* NiCoCr4S8 (110) surface in F-43m, terminated by a half layer of S, with a half layer of Cr, a half layer of S and NiCoCr2S4 beneath: DFT (r2SCAN) surface energy 1.1 J/m2
* Ca3LaIr (110) surface in C2/m, terminated by 2 Ca, with Ir beneath: DFT (r2SCAN) surface energy 0.6 J/m2
* KBrO4 in Pnma, (001) surface, ending in O over O and K: DFT (r2SCAN) surface energy 0.1 J/m2
* SrMgAsF (102) surface in P4/nmm, MgF-terminated, with As beneath: DFT (r2SCAN) surface energy 0.6 J/m2
* Na2Si2O5 in P21/c, (001) surface, ending in Na over NaO: DFT (r2SCAN) surface energy 0.4 J/m2
* SrAl2Si2 (0001) surface in P-3m1, Al-terminated, with Si beneath: DFT (r2SCAN) surface energy 0.9 J/m2
* Cs2NaMnF6 (11-1) surface in C2/m, Cs-terminated, with F beneath: r²SCAN+U surface energy 0.3 J/m2
* rubidium tetrafluoroborate (001) surface in Pnma, F-terminated, with F and Rb beneath: DFT (r2SCAN) surface energy 0.1 J/m2
* SrBi3 (110) surface in Pm-3m, terminated by a half layer of SrBi, with 2 Bi beneath: r²SCAN+rVV10 surface energy 0.6 J/m2
* 6H-Ba3CaIr2O9 (130) surface in C2/c, terminated by 3 O, with Ba3CaIr2O3 beneath: DFT (r2SCAN) surface energy 1.0 J/m2
* HfSb in P213, (100) surface, ending in HfSb over HfSb: DFT (r2SCAN) surface energy 1.1 J/m2
* Tm3Ir in Pnma, (001) surface, ending in Ir over Tm: DFT (r2SCAN) surface energy 1.4 J/m2
* NiSbF in Pmmn, (010) surface, ending in NiSbF over NiSbF: DFT (r2SCAN) surface energy 0.4 J/m2
* GdIr2 in Fd-3m, (100) surface, ending in half a plane of Gd over 2 Ir: DFT (r2SCAN) surface energy 2.1 J/m2
* HfAu4Zn (001) surface in C2/m, terminated by a half layer of Zn, with Au beneath: DFT (r2SCAN) surface energy 1.0 J/m2
* Bi3Te4 (10-11) surface in R-3m, Bi-terminated, with Te, Te, Bi and Te beneath: r²SCAN+rVV10 surface energy 0.4 J/m2